r2SCAN shifted to the HSE06 gap run on alpha-VBiPbO₅ finished: onset of direct absorption at 1 per μm = 4.10 eV, calculated onset above band gap = 0.10 eV, onset of direct absorption at 10 per μm = 4.28 eV, direct absorption at 589 nm = 0.00 per μm, efficiency of an ideal solar cell 0.5 μm thick by direct absorption = 0.0 %